Formula; Space group; System; Method; Remark; Result; experiment
polar orthorhombic (Pca21) ZrO2 with Zn on 3.12% of the cation sites and W on 3.12% of the cation sites; -; stress-free, one quasi-random Zr30ZnWO64 cell; HSE; not checked against measurements; "a 5.271 Å; lattice parameter b 5.050 Å; lattice constant c 5.079 Å"; -
B2 HgCa; -; -; GGA-PBEsol; -; lattice constant a 3.720 Å; a = 3.758 Å (CsCl type)
wurtzite-structure Al0.75Sc0.25N containing 8.33 at.% zinc and 8.33 at.% zirconium relative to total cations; -; zero pressure, one Al28Sc12Zr4Zn4N48 SQS; r2SCAN+rVV10; not checked against measurements; "a 3.287 Å; lattice constant c 5.018 Å"; -
wurtzite GaN with In on 33.3% of the cation sites; -; (0001) film at +2% biaxial strain, one quasi-random Ga32In16N48 cell; GGA-PBEsol; not checked against measurements; "a 3.365 Å; lattice constant c 5.295 Å"; -
Sc-substituted anatase TiO2 with 2 Sc on the Ti sublattice and 1 vacancy on the O sublattice per 24 f.u.; -; Pmm2 symmetry, lowest in energy of the configurations tested, relaxed at zero stress, axes as in ideal anatase (a ≤ b); DFT-LDA; not checked against measurements; "lattice constant a 3.749 Å; b 3.753 Å; lattice parameter c 9.582 Å; V/f.u. 33.71 Å3"; -
polar orthorhombic (Pca21) Hf0.5Zr0.5O2 with Er on 6.25% of the cation sites and compensating vacancies on 1.56% of the O sites; -; (001) film at -2% biaxial strain, one quasi-random Hf15Zr15Er2O63 cell; r2SCAN+rVV10; not checked against measurements; "a 5.155 Å; lattice parameter b 4.953 Å; lattice constant c 5.159 Å"; -
polar o-phase (Pca21) Hf0.5Zr0.5O2 containing uncompensated O vacancies at a site concentration of 4.69%; -; zero pressure, one Hf16Zr16O61 SQS; r²SCAN; not checked against measurements; "a 5.260 Å; lattice parameter b 5.053 Å; lattice constant c 5.050 Å"; -
Gd-doped polar orthorhombic ZrO2 (Pca2₁) with Gd on 6.25% of cation sites and charge-compensating vacancies on 1.56% of O sites; -; (111) film, 0% epitaxial strain, one Zr30Gd2O63 SQS supercell; GGA-PBEsol; not checked against measurements; "a 5.258 Å; lattice parameter b 5.075 Å; lattice constant c 5.124 Å"; -
Zn-substituted wurtzite AlN, 12.5% on cation sites, with 4.17% of N sites vacant to compensate; -; zero pressure, one Al42Zn6N46 SQS; HSE; not checked against measurements; "a 3.135 Å; lattice constant c 5.016 Å"; -
orthorhombic Pca2_1 ZrO2 with Al and Ge on 12.5% and 6.25% of the cation sites and compensating V_O on 3.12% of the O sites; -; zero pressure, one Zr26Al4Ge2O62 SQS; r²SCAN; "not checked against measurements; the polar phase is strongly distorted"; "a 5.306 Å; lattice parameter b 5.022 Å; lattice constant c 5.067 Å"; -
Mg-doped polar orthorhombic Hf0.5Zr0.5O2 (Pca2₁) with Mg on 3.12% of cation sites and charge-compensating vacancies on 1.56% of O sites; -; (001) film, -1% epitaxial strain, one Zr16Hf15MgO63 SQS supercell; r²SCAN; not checked against measurements; "a 5.205 Å; lattice parameter b 4.999 Å; lattice constant c 5.120 Å"; -
w-AlN:In with In at 8.33% of cation sites; -; (0001) film, -2% epitaxial strain, one Al44In4N48 SQS supercell; r²SCAN; not checked against measurements; "a 3.079 Å; lattice constant c 5.099 Å"; -
O-doped layered hexagonal Al0.83Sc0.17N, held flat, with O on 6.25% of anion sites and 2.08% of cation sites vacant for compensation; -; zero pressure, one Al39Sc8N45O3 SQS; r2SCAN+rVV10; not checked against measurements; "a 3.359 Å; lattice constant c 4.202 Å"; -
ZrO2 (polar orthorhombic, No. 29) doped with La and Mo on 6.25% and 3.12% of the cation sites respectively; -; zero pressure, one Zr29La2MoO64 SQS; HSE; not checked against measurements; "a 5.329 Å; lattice parameter b 5.102 Å; lattice constant c 5.123 Å"; -
wurtzite Zn0.67Mg0.33O with Ce on 2.08% of the cation sites and compensating vacancies on 2.08% of the cation sites; -; stress-free, one quasi-random Zn30Mg16CeO48 cell; DFT-LDA; not checked against measurements; "a 3.201 Å; lattice constant c 5.143 Å"; -
wurtzite GaN with Mg on 8.33% of the cation sites and Zr on 8.33% of the cation sites; -; (0001) film at -2% biaxial strain, one quasi-random Ga40Mg4Zr4N48 cell; DFT-LDA; not checked against measurements; "a 3.143 Å; lattice constant c 5.225 Å"; -
Ru; Fm-3m; -; r²SCAN; -; lattice constant a 3.785 Å; -
rutile TiO2 with 2 Sc for Ti and 2 Ta for Ti in 8 formula units; -; lowest arrangement found, stress-free, space group Imma, the ideal rutile cell's axes a ≤ b; DFT-LDA; not checked against measurements; "lattice constant a 4.630 Å; b 4.630 Å; lattice parameter c 3.022 Å; V/f.u. 32.39 Å3; max(abs(α − 90°), abs(β − 90°), abs(γ − 90°)) 0.6 deg"; -
anatase TiO2 with 1 Te for Ti in 16 formula units; -; stress-free, space group P-4m2, the ideal anatase cell's axes a ≤ b; GGA-PBEsol; "not checked against measurements; functionals give different space groups"; "lattice constant a 3.794 Å; b 3.794 Å; lattice parameter c 9.644 Å; V/f.u. 34.70 Å3"; -
180° ferroelectric domain wall lying in the (21-30) plane of wurtzite Zn0.667Mg0.333O; -; IDB*, kink density 1 per 2.5 cells, wall displacement via kink migration, single random-alloy realization, 216 sites; r2SCAN+rVV10; -; "single-domain lattice constant a 3.239 Å; monodomain lattice parameter c 5.157 Å"; -
orthorhombic Pca2_1 Hf0.5Zr0.5O2 with La and Ce on 6.25% and 3.12% of the cation sites and compensating V_O on 1.56% of the O sites; -; zero pressure, one Zr15Hf14La2CeO63 SQS; r²SCAN; not checked against measurements; "a 5.301 Å; lattice parameter b 5.092 Å; lattice constant c 5.146 Å"; -
Be-doped polar orthorhombic HfO2 (Pca2₁) with Be on 3.12% of cation sites and charge-compensating vacancies on 1.56% of O sites; -; (001) film, +2% epitaxial strain, one Hf31BeO63 SQS supercell; DFT-LDA; not checked against measurements; "a 5.286 Å; lattice parameter b 5.092 Å; lattice constant c 4.923 Å"; -
zb-GaN:Er with Er on 4.17% of cation sites; -; zero pressure, one Ga46Er2N48 SQS; DFT-LDA; not checked against measurements; a 4.485 Å; -
LaIr2; Fd-3m; -; r²SCAN; -; lattice constant a 7.703 Å; a = 7.686 Å (C15 Cu2Mg type)